Compound & System & Functional & Remark & Result \\
\hline
Ta diffusion along the coincidence interface of Rh(111) with N-terminated TiN(111) & matched at 16:13 surface cells, rotated by 13.9°, TiN strained by -0.4% and -0.4% & GGA-PBEsol & the same calculation in r2SCAN missed its lab check; an idealized interface & segregation energy, E_seg, with respect to the most stable bulk site in Rh (negative for attraction) -1.19 eV \\
Ta diffusion along the coincidence interface of Rh(111) with O-terminated α-quartz SiO2(0001) & matched at 13:4 surface cells, rotated by 13.9°, SiO2 strained by -1.5% and -1.5% & GGA-PBEsol & the same calculation in r2SCAN missed its lab check; an idealized interface; metastable, as the host can rebuild around the defect & segregation energy, E_seg, with respect to the most stable bulk site in Rh (negative for attraction) -2.25 eV \\
Mg at the Σ3(112)[1-10] symmetric tilt GB in fcc Rh & number of solute atoms per unit GB area = 1.41 nm⁻² & RPBE & the same calculation in r2SCAN missed its lab check & most negative segregation energy among the sites, from the most stable site in bulk Rh (negative = attractive) -0.20 eV \\
Ru diffusion along the coincidence interface of Rh(111) with Si-terminated 3C-SiC(111) & domain-matched at 4:3 surface unit cells, 30° twist, SiC carrying strains of 0.7% and 0.7% & GGA-PBEsol & the same calculation in r2SCAN missed its lab check; an idealized interface; not relaxed in its magnetic state & segregation energy, E_seg, with respect to the most stable bulk site in Rh (negative for attraction) 0.01 eV \\